Calculated properties

crystal; space group; system; functional; remark; result
tetragonal RbClF; I4/mmm; -; PET-MAD-S 1.6 (machine-learned potential); -; "GH 7.06 GPa; Hill-averaged Young's modulus 19.24 GPa; C11 36.92 GPa; C12 19.35 GPa; C13 10.11 GPa; C33 59.52 GPa"
PtAgIn6; P-6m2; -; HSE06; -; calculated band gap 0.00 eV
cubic PtAg3; Pm-3m; +3% strain applied along the [111] axis; HSE06; -; "electronic DOS in a window of about ±0.2 eV centered on the Fermi energy 0.243 states/eV per atom; strain energy 6.299 meV atom⁻¹; uniaxial stress σ (positive in tension) 4.235 GPa"
tetragonal MnAlSi; I4/mmm; -; PBEsol; -; frequency of the lowest Γ-point optical mode (negative values denote imaginary frequencies) 126.0 cm-1
monoclinic CaCoS2O8; C2/m; -; HISS; -; frequency of the lowest Γ-point optical mode (negative values denote imaginary frequencies) 43.64 cm-1
rhombohedral Zn2Mg2SeTe3; R3m; +2% strain applied along the [11-20] axis; r²SCAN; -; calculated smallest valence-to-conduction band gap at the same k-point 1.988 eV
trigonal ReFePd; P3m1; -; PET-OMat-S (machine-learned potential); not the ground state; bulk modulus 187 GPa
cubic ScPdAs; F-43m; -; r²SCAN; -; directionally averaged hole effective mass (harmonic mean) 0.195 m_0